Calculated properties

r²SCAN+rVV10 run on Be2CdGe5As2Te2 (P-4m2, #115), neutral vacancy on the Ge sublattice (VGe) finished: total magnetic moment change ΔM upon vacancy formation = 0.00 μB
r²SCAN+rVV10 run on Ba3PbSe4 (Pm-3m), neutral Se vacancy finished: total magnetic moment change ΔM upon vacancy formation = 0.00 μB